compound & functional & remark & valence offset (film less substrate) [eV] & conduction offset (film less substrate) [eV] \\
\hline
rhombohedral KDyS2 (10-14)/cubic ZnGa2O4 (100) & r2SCAN+rVV10 with HSE06 band edges & 4f levels left out & 1.63 & 0.368 \\
cubic CuCl (110)/orthorhombic Ca2Si (011) & r2SCAN+rVV10 with HSE06 band edges & - & -1.75 & -0.0669 \\
Pnma GaO2H(100) on R-3m RbNdSe2(0001), fit 2 & r2SCAN+rVV10 with HSE06 band edges & 4f levels left out & -4.94 & -1.92 \\
hexagonal SrIn2P2 (10-12)/β-BaCu4S3 (010), fit 2 & r2SCAN+rVV10 with HSE06 band edges & - & 0.698 & 0.834 \\
tetragonal CdSnP2 (110)/tetragonal CuInSe2 (110) & r2SCAN+rVV10 with HSE06 band edges & - & -0.0737 & 0.384 \\
tetragonal Ba3SiO5 (001)/tetragonal Ba2HfS4 (001) & r2SCAN+rVV10 with HSE06 band edges & - & 0.328 & 3.64 \\
rhombohedral NaScO2 (0001)/tetragonal CuAlSe2 (101) & r2SCAN+rVV10 with HSE06 band edges & - & 1.15 & 4.63 \\
cubic MgAl2O4 (110)/cubic ZnSe (110) & r2SCAN+rVV10 with HSE06 band edges & - & -2.79 & 2.14 \\